1. triclinic scandium titanium nitride (Sc2Ti2N3) in P-1, O dopant on a N site (ON) (next to 4 Sc and 2 Ti), sublattice concentration 1/15: BEEF-vdW electronic density of states near the Fermi level (within about 0.4 eV) 0.424 states/eV per atom
2. trigonal AlSCl in P3m1, atomically thin sheet, 2-layer-thick film: vdW-DF-C09 calculated minimum direct energy gap 2.421 eV
3. tetragonal lanthanum nickel silver silicide (LaNiAgSi2) in P4/nmm, neutral vacancy on the La sublattice (VLa), vs. pure elements, 30 atoms/cell: DFT-PBEsol E_form 5.08 eV
4. BaPtS6 in P-1, neutral Pt-on-S antisite (next to 1 Pt and 1 S), 24-atom cell: GW (G₀W₀@PBE) calculated largest gap near EF 1.448 eV, calculated electronic gap between occupied and empty levels 1.448 eV
5. rhombohedral Ag-Cu-Zn compound AgCuZn2(11-20) surface in R-3m, 8.2 Å thick: DFT-PBEsol work function 4.12 eV
6. CsBiSTe in R3m, neutral S vacancy, 28-atom cell: BLYP+D3 calculated largest gap near EF 0.882 eV, calculated electronic gap between occupied and empty levels 0.623 eV
7. monoclinic ordered AgTe0.5S1.5(010) surface in Cc, 17.0 Å thick: DFT-HSE06 calculated minimum direct energy gap 2.587 eV
8. FePd8 in I4/mmm, (100) surface, 8.2 Å film: DFT-PBEsol surface energy per unit area 2.07 J m-2
9. rock-salt NbC in Fm-3m, Fe substituting for Nb, 1 in 27: DFT-PBEsol length of lattice vector a 4.442 Å, average distance from the dopant site to its 6 nearest neighbors 2.191 Å, atomic volume change ΔΩ/Ω0 -0.561 %
10. orthorhombic W-Rh compound WRh5 in Amm2, neutral vacancy on the Rh sublattice (VRh) (site 5 of 5), 36-atom supercell, W-rich conditions: DFT-HSE06 (remark: doubtful: it includes the strain energy of another functional's geometry) E_form 2.21 eV
11. monoclinic magnesium lead selenide (Mg3Pb4Se7) in C2/m, neutral H at an interstitial site (H_i), vs. pure elements, 42 atoms/cell: DFT-r2SCAN E_form 1.78 eV
12. cubic In2Ge2O7 in Fd-3m, Br dopant on an O site (BrO) (4-fold site), sublattice concentration 1/28: DFT (LDA) calculated largest gap near EF 0.797 eV, calculated electronic gap between occupied and empty levels 0.000 eV; vs experiment: undoped In2Ge2O7 (C2/m): band gap = 4.43 eV
13. tetragonal La-Ag-Ga-Al compound La2Ag3GaAl4 in P-4m2, Cd dopant on a Ga site (CdGa), sublattice concentration 1/4: DFT-r2SCAN energy of substitution 0.56 eV
14. monoclinic titanium vanadium nitride (Ti3V2N4) in C2/m, (001)-oriented surface, 18.6 Å thick: DFT (LDA) electronic density of states near the Fermi level (within about 0.2 eV) 0.564 states/eV per atom
15. TaVGe in P4/nmm, (100) surface, 3.6 Å film: DFT-PBEsol electronic density of states near the Fermi level (within about 0.2 eV) 1.027 states/eV per atom
16. tetragonal cesium magnesium iodide (Cs2MgI4) in I4/mmm, (100)-oriented surface, 14.5 Å thick: DFT (LDA) (remark: doubtful: it includes the strain energy of another functional's geometry) surface energy per unit area 0.17 J m-2
17. Ca2MgCu4Si3 in C222, Ti substituting for Ca, 1 in 6: DFT-r2SCAN energy of substitution 1.08 eV
18. tetragonal silver copper bismuth fluoride (AgCu2BiF8) in I422, Cr dopant on a Cu site (CrCu), sublattice concentration 1/4: r2SCAN+rVV10 (remark: doubtful: the moment doesn't fit the electron count, so bands are partly filled on this k-mesh) net magnetic moment of the simulation cell (spin only) 6.683 Bohr magnetons, largest atomic spin magnetic moment 3.144 Bohr magnetons
19. Au3Cu2 in Fmmm: EAM (force field) G_VRH 34.73 GPa, aggregate Young's modulus Y (VRH) 96.01 GPa, elastic modulus C11 198.3 GPa, elastic modulus C12 103.5 GPa, elastic modulus C13 126.7 GPa, elastic modulus C33 135.8 GPa
20. CdHg11S12 in Pm: WC (remark: doubtful: it includes the strain energy of another functional's geometry) ΔHf -0.33 eV/atom
21. cubic cesium tantalum bromide (Cs2TaBr6) in Fm-3m, (110)-oriented surface, 3.8 Å thick: MACE-MPA-0 (machine-learned potential) surface energy per unit area 0.11 J m-2
22. In4Al2N5As in Cm, neutral Al vacancy (4-fold site), 36-atom cell: r2SCAN+rVV10 electronic density of states near the Fermi level (within about 0.4 eV) 0.159 states/eV per atom
23. trigonal ordered Rb0.5K0.5ZnP(11-20) surface in P-3m1, 4.0 Å thick: DFT-PBEsol surface energy per unit area 0.48 J m-2
24. tetragonal Cu-In compound CuIn2 in I4_1/acd, neutral vacancy on the Cu sublattice (VCu), 24-atom supercell, In-rich conditions: DFT (LDA) (remark: doubtful: it includes the strain energy of another functional's geometry) E_form 0.38 eV